## Mg-Ir-Au compound Mg₅IrAu₂ (Pbam, orthorhombic)
r2SCAN results
colour parameter L*: 86
a*: 0.00
color parameter b*: 2
C*ab: 2

## Ba₃Ta₂S₇ (barium tantalum sulfide) (I4/mmm, tetragonal)
r²SCAN+rVV10 results
colour parameter L*: 53
a*: -1
color parameter b*: -13
C*ab: 13

## ZnAmSbO (P4/nmm, tetragonal)
r2SCAN results
colour parameter L*: 64
a*: -3
color parameter b*: -2
C*ab: 3

## Ba-Pd-Al compound Ba₃Pd₂Al₉ (Immm, orthorhombic)
r2SCAN results
colour parameter L*: 79
a*: 0.00
color parameter b*: 0.00
C*ab: 0.00

## VMnB4 (I-4m2)
r2SCAN results
colour parameter L*: 78
a*: 2
color parameter b*: 3
C*ab: 4

## ErAsSe (Pnma)
r2SCAN results
colour parameter L*: 73
a*: -2
color parameter b*: 14
C*ab: 14

## TaMo6 (I4/mmm)
r2SCAN results
colour parameter L*: 82
a*: 1
color parameter b*: 1
C*ab: 2

## Sr-Pt-Sn compound Sr₂Pt₂Sn (C2/c, monoclinic)
r2SCAN results
colour parameter L*: 77
a*: 0.00
color parameter b*: 5
C*ab: 5

## Nb2MnFe (Fm-3m)
r2SCAN results
colour parameter L*: 83
a*: -1
color parameter b*: 4
C*ab: 4

## Rh-Ir compound Rh₄Ir₅ (I4/mmm, tetragonal)
r2SCAN results
colour parameter L*: 91
a*: -1
color parameter b*: 1
C*ab: 2

## Ag-Zn-Al compound Ag₄Zn₂Al₅ (C2/m, monoclinic)
r2SCAN results
colour parameter L*: 87
a*: 0.00
color parameter b*: -3
C*ab: 3

## Sc₈CTe₃S₃ (R3̄m, rhombohedral)
r2SCAN results
colour parameter L*: 63
a*: 6
color parameter b*: 2
C*ab: 6